Calculated properties

Task: estimate the GGA-PBEsol result for HoIn [Pm-3m] (remark: 4f moments left out).
Answer: total magnetic moment per atom 0.00 Bohr magnetons per atom

Task: estimate the r²SCAN result for Zn$_{2}$Au$_{8}$Sb [C2/m].
Answer: total magnetic moment per atom 0.00 Bohr magnetons per atom

Task: estimate the HSE06+D3 result for BeZnSi$_{2}$N$_{4}$ [I-4].
Answer: total magnetic moment per atom 0.00 Bohr magnetons per atom

Q: What does r²SCAN give for Ti2PdN [P63/mmc]?
A: The total magnetic moment per atom is 0.00 Bohr magnetons per atom.

Q: What does r2SCAN+rVV10 give for CeAsO$_{3}$ [P2$_{1}$/c] (remark: the magnetic order is undecided)?
A: The total magnetic moment per atom is 0.20 Bohr magnetons per atom.

Task: estimate the r2SCAN+rVV10 result for BiTeO$_{4}$ [Cc].
Answer: total magnetic moment per atom 0.00 Bohr magnetons per atom

Task: estimate the r2SCAN+rVV10 result for Sn(SCN)2 [P-1].
Answer: total magnetic moment per atom 0.00 Bohr magnetons per atom

Task: estimate the HSE result for In17AlMo3O36 [P1].
Answer: total magnetic moment per atom 0.00 Bohr magnetons per atom

Q: What does r²SCAN give for La$_{2}$Ge$_{3}$ [P-1]?
A: The total magnetic moment per atom is 0.00 Bohr magnetons per atom.

Q: What does r²SCAN give for La$_{4}$O$_{4}$Se$_{3}$ [Amm2]?
A: The total magnetic moment per atom is 0.00 Bohr magnetons per atom.

Q: What does r²SCAN give for FeIr [Pm-3m]?
A: The total magnetic moment per atom is 0.00 Bohr magnetons per atom.

Q: What does HSE give for V$_{12}$Ca$_{3}$SrO$_{32}$ [C2/m] (remark: the magnetic order is undecided)?
A: The total magnetic moment per atom is 0.08 Bohr magnetons per atom.

Q: What does r²SCAN give for CuGe$_{15}$Te$_{8}$Se$_{8}$ [P1]?
A: The total magnetic moment per atom is 0.00 Bohr magnetons per atom.

Task: estimate the HSEsol result for zinc-blende HgS.
Answer: total magnetic moment per atom 0.00 Bohr magnetons per atom

Task: estimate the r2SCAN+rVV10 result for BiIn$_{2}$Se [P-3m1].
Answer: total magnetic moment per atom 0.00 Bohr magnetons per atom

Q: What does r²SCAN give for Ca$_{5}$SrO$_{6}$ [P-3m1]?
A: The total magnetic moment per atom is 0.00 Bohr magnetons per atom.